First-principles data

PET-OMat-S (machine-learned potential) run on Al3BaMn in Pm-3m finished: mean atomic volume = 22 Å3/atom
HSEsol run on GaNiYb(001) slab in Pnma, 3.7 Å thick layer (remark: doubtful: it includes the strain energy of another functional's geometry) finished: γ_surf = 1.0 J/m^2